single O atom adsorbed on clean WC(0001) with W as the outermost layer; r2SCAN+rVV10 (remark: this method missed its lab check on barriers); adatom migration barrier for hopping in the most favourable direction: 1.053 eV
β-Si<sub>3</sub>N<sub>4</sub>(0001) (NH<sub>2</sub>: 6.0/nm², NH: 6.0/nm²), reaction N-SiI3* + NH3 → N-SiI2(NH2)* + HI (co-reactant's ligand exchange; following N-H* + SiI4 → N-SiI3* + HI; the grafted Si is bonded to one NH of the surface), 1.50 nm² cell; HSE06-D3(BJ)//r2SCAN+rVV10 (remark: not checked against measurements); reactant E<sub>ad</sub> (negative for exothermic adsorption): -0.46 eV; energy of the separated products relative to the separated reactants: 0.28 eV; E(separated products) − E(separated reactants) at the best site found: 0.20 eV; reaction energy from isolated reactants to adsorbed products (before desorption): -0.14 eV; gaseous product desorption energy: 0.42 eV
gaseous MoCl5(OSiMe3), name: pentachloro(trimethylsiloxo)molybdenum; r2SCAN-D4//ωB97X-D3(BJ) (remark: not checked against measurements; the ion is at best metastable); IP_ad: 9.18 eV
cubic Sc2O3 in Ia-3, interstitial H, net spin 0 μB at charge +1 and 1 μB at charge 0; HSE06 (remark: one charge is never the lowest (negative U); one vibration describes it poorly; from an extrapolated curve; such values missed their lab check); electron–phonon coupling strength (Huang–Rhys factor) in charge state 0, from the geometry of charge state +1: 52